Simulation summary

orthorhombic Ga<sub>3</sub>Co<sub>13</sub> [Amm2]; DFT (r2SCAN); heat of formation -0.02 eV atom⁻¹
orthorhombic VMgCuO<sub>4</sub> [Cmcm]; DFT (r2SCAN); heat of formation -2.29 eV atom⁻¹
Ag16InAl15Se8S24 [P1]; r²SCANh; heat of formation -0.89 eV atom⁻¹
monoclinic tridymite (silica) [Cc]; DFT (r2SCAN); heat of formation -3.01 eV atom⁻¹ [experimental value: SiO2 (phase not stated): formation enthalpy = -909 kJ/mol (from combustion enthalpy of the element)]